According to r2SCAN+rVV10, the reaction B-C + HF → B-F + H-C of one molecule with one B-C bond in a-SiBCN containing 8 at.% H (Si28B24N54C8H10 cell) (at one 1.57 Å bond picked as typical, with the attacked B bonded to 2 N and 1 C, and the leaving C to 2 B and 2 Si at angles of 108°, 113° and 114° to the bond, in the product) (remark: the glass is a bond-switching model; the molecule splits at another bond first) has a net Bader charge of the boron atom under attack of 2.34 e, a Bader charge q(C) of the leaving atom of -2.11 e, a Bader charge on the F atom of the molecule of -0.87 e and an AIM charge on the hydrogen atom being transferred of -0.02 e.